Calculated properties

rev-vdW-DF2//r2SCAN+rVV10 gives the reaction Ge-H* + Si2Cl6 → Ge-Cl* + SiH(SiCl3)Cl2 (ligand's swap with surface hydrogen; SiCl3 = trichlorosilyl) on H-saturated Ge(100)-(2×1) dimer surface, one H per dimer atom (1.28 nm² surface cell) (remark: not checked against measurements) an activation energy from the adsorbed state of 1.16 eV, a TS energy vs. separated reactants of 0.72 eV, a reverse activation energy from the adsorbed products of 1.05 eV and a maximum uphill energy along the full pathway through desorption, from any state to any later one of 1.16 eV.
HSE06-D3(BJ)//r2SCAN+rVV10 with a CCSD(T) cluster correction predicts that the reaction O-SiMe2Cl* + H2O → O-SiMe2(OH)* + HCl (co-reactant's ligand exchange; following O-H* + SiMe2Cl2 → O-SiMe2Cl* + HCl; the grafted Si is bonded to one O of the surface) on SiO2(101) (α-cristobalite, 4.9 single silanols/nm²) (1.63 nm² supercell) (remark: r2SCAN+rVV10 missed its lab check on barriers; a higher saddle may lie on the way) has an activation energy from the adsorbed state of 1.14 eV, an energy of the transition state with respect to the infinitely separated reactants of 0.44 eV and a reverse activation energy relative to the adsorbed products of 1.03 eV.
rev-vdW-DF2//r2SCAN+rVV10 predicts that the reaction CH3(g) + H* → CH4(g) (abstraction by a radical) at a surface Si atom on H-passivated Si(001)-2×1 (2.36 nm² supercell) (remark: r2SCAN+rVV10 missed its lab check on barriers) has an activation energy from the adsorbed state of 0.02 eV, an energy of the transition state with respect to the infinitely separated reactants of -0.12 eV, a reverse activation energy relative to the adsorbed products of 1.32 eV and a maximum rise in energy from any state to a later one on the full reaction and desorption profile of 0.14 eV.